Calculated properties

oxygen vacancy in amorphous In–Sn–O (In:Sn = 5:1) (18 sites able to capture electrons sampled, E$_F$ − E$_{CBM}$ = 0) was studied in DFT-r2SCAN (remark: a learned potential made the glass; not checked against measurements), where its sites stable in the +2 charge state, as a share of all sites equals 100 %.
Within DD-PBE0, oxygen vacancy in amorphous In–Ga–O (In:Ga = 1:2) (32 sites able to capture electrons sampled, E$_F$ − E$_{CBM}$ = 0) (remark: a learned potential made the glass; not checked against measurements) is found to have a sites stable in the +2 charge state, as a share of all sites of 22 %.
Within DFT-r2SCAN, an O vacancy in amorphous In-Si oxide (In:Si = 5:1) (23 sampled sites that can trap electrons, Fermi level at the conduction band minimum) (remark: a learned potential made the glass; not checked against measurements) is found to have a sites stable in the +2 charge state, as a share of all sites of 91 % and a sites stable in the 0 charge state, as a share of all sites of 9 %.